First-principles data

We ran RPBE on a Si dangling bond (backed by three O) near the interface of SiO2 on Si(001) (model 3) (3.6 Å into the amorphous SiO2 from interface 2, total charge 0, reaction: Si• + H2O → Si-OH + H) (remark: one path at one site in one model; the bonds that change differ from those named; the products have a lower arrangement; not checked against measurements) and found that its reverse barrier is 0.60 eV.
When the etch step (*O)3SiF + HCl(g) + H2O(g) → (*O)2SiClF + *OH + H2O(g) (HCl breaking the Si-O back bond, with H2O as the proton's relay) on α-cristobalite SiO2(101) with 4.9 single silanols per nm² (1.63 nm² cell) is calculated with HSE06-D3(BJ)//r2SCAN+rVV10 (remark: r2SCAN+rVV10 missed its lab check on barriers; a higher saddle may lie on the way), the reverse barrier (from the adsorbed products) is 0.34 eV.